Calculated properties

wurtzite AlN, Sn-on-Al substitution, charge 0, spin 1/2, about Cs symmetry, nucleus: Al with 4 N at 1.88 to 1.89 Å, 3.06 Å from the atom with the most spin, mean of 2 alike by r2SCAN on HSE06 geometries (remark: this charge is never the stable one) → quadrupole coupling eQVzz/h of ²⁷Al -2.01 MHz, net spin on the atom (in its Voronoi cell) 0.001 electrons